compound & symmetry & method & E$_{form}$ [eV atom⁻¹] \\
\hline
CsCrP2Se2S5 & C2 & r2SCAN+rVV10 & -0.7 \\
cesium tin antimonide (Cs$_{2}$SnSb$_{2}$) & Ibam & r2SCAN+rVV10 & -0.5 \\
barium uranium osmium oxide (Ba$_{2}$UOsO$_{8}$) & P-1 & r2SCAN & -2.6 \\
Ba2 Cr1 La1 O6 & C2/m & r2SCAN+U & -2.8 \\
RbH$_{5}$P$_{2}$O$_{8}$ (rubidium pentahydrogen diphosphate) & C2/c & r2SCAN & -1.8 \\
KTl2Pa3S8 & R3m & r2SCAN+rVV10 & -1.5 \\
ordered W$_{0.75}$Mo$_{0.25}$Se$_{0.5}$S$_{1.5}$ & P-6m2 & r2SCAN+rVV10 & -0.8 \\
Ca$_{2}$Mg$_{5}$P$_{3}$N$_{2}$ & I4/mmm & r2SCAN & -1.0 \\
potassium copper tin fluoride (KCu$_{2}$SnF$_{8}$) & P-1 & r2SCAN & -2.3 \\
BaZnOSe & Cmcm & r2SCAN & -2.0 \\
vanadium manganese antimonide (VMnSb) & F-43m & r2SCAN & -0.2 \\
copper silicide (Cu$_{2}$Si) & C2/m & r2SCAN & 0.0 \\
intermetallic BaAu & Fm-3m & r2SCAN & -0.8 \\
lithium silver chloride (Li$_{4}$AgCl$_{6}$) & Cc & r2SCAN & -1.6 \\
Cs1 I6 Pb1 Pu1 & P312 & r2SCAN+U & -1.3 \\
intermetallic NiCuSn & P4$_{2}$/mmc & r2SCAN & -0.1 \\
intermetallic Ta$_{2}$PtAl$_{3}$ & R-3m & r2SCAN & -0.7 \\
NaZnIn(SO$_{4}$)$_{3}$ & R3c & r2SCAN & -1.7 \\
intermetallic IrSn$_{4}$ & P3$_{1}$21 & r2SCAN & -0.2 \\
thallium silver zinc fluoride (Tl$_{4}$AgZn$_{3}$F$_{12}$) & Im-3m & r2SCAN & -2.1 \\
YFe2GaC & Cmcm & r2SCAN & -0.3 \\
Cs3NaZn2H8 & P-3m1 & r2SCAN & -0.3 \\
AgCuO2 & P2/m & r2SCAN & -0.5 \\
ordered LaNi$_{2}$Sn$_{0.5}$Ge$_{1.5}$ & P-4m2 & r2SCAN & -0.7 \\
intermetallic CrNi$_{2}$ & I4/mmm & r2SCAN & 0.0 \\
Cr$_{3}$B$_{7}$O$_{13}$F & F-43c & r2SCAN+U & -2.5 \\
intermetallic La$_{8}$Co$_{3}$Ag$_{2}$ & P2/m & r2SCAN & 0.0 \\
intermetallic CaInSnBi & Pmmm & r2SCAN+rVV10 & -0.4 \\
Sc3AsTe2 & C2/m & r2SCAN & -1.4 \\
barium europium vanadium oxide (BaEu$_{2}$V$_{2}$O$_{8}$) & R-3m & r2SCAN & -3.1 \\
Tl4Ce3MnSe8 & R-3m & r2SCAN+rVV10 & -1.3 \\
zirconium palladium bismuth antimonide (Zr$_{3}$Pd$_{4}$Bi$_{2}$Sb$_{2}$) & I-42m & r2SCAN & -0.7 \\